{"compound": "amorphous TiO₂ (4.1 OH/nm²) after the reaction Mo(C₆H₆)₂ → Mo(C₆H₆)* + C₆H₆", "system": "H2 adsorbed, 1.46 nm² cell", "method": "r2SCAN+rVV10", "remark": "one patch of a glass that a learned potential made; the precursor's own reaction is doubtful", "shortest distance from the molecule's H to the surface's Mo [Å]": 1.87, "max. intramolecular H-H elongation (adsorbed vs. gas phase) [%]": 12, "sum of the Bader net atomic charges over the adsorbed molecule [e]": -0.08}
{"compound": "Mo(110), with half a layer of O in threefold hollows (2×1)", "system": "bis(ethylcyclopentadienyl)ruthenium adsorbed on a full inhibitor layer of (dimethylamino)trimethylsilane (bound by SiMe3(NMe2) → SiC3H9* + C2H6N*; 1.1 per nm²), less one molecule per cell,, 1.82 nm² cell", "method": "r2SCAN+rVV10", "shortest distance from the molecule's H to the surface's Mo [Å]": 2.66, "vertical distance of the precursor's Ru above the undisturbed layer's highest heavy atom [Å]": 1.1, "sum of the Bader net atomic charges over the adsorbed molecule [e]": 0.01}